crystal	space group	system	method	electron affinity [eV]
Li2MgBr4 (lithium magnesium bromide)	Cmmm	(110) facet, outermost layer half a plane of Li, subsurface 2 Br, from the bulk band edges	r²SCAN	1.02
MnGa2O4 (manganese gallate)	Fd-3m	(100) facet, outermost layer half a plane of Mn, subsurface 2 O, from the bulk band edges	r2SCAN+U	3.17